Compound  Symmetry  System  Functional  Remark  E_bind (> 0 attractive, < 0 repulsive) [eV]
Cu  Fm-3m  Ru-Cl pair (Ru on Cu's site and Cl on Cu's site), 108-site supercell, 4.49 Å apart, on lattice sites 4.37 Å apart, sharing 2 host neighbours  r2SCAN  this method missed its lab check on indium's pairs in Cu and Ag; the interaction reaches far, so further shells and periodic images may matter  0.078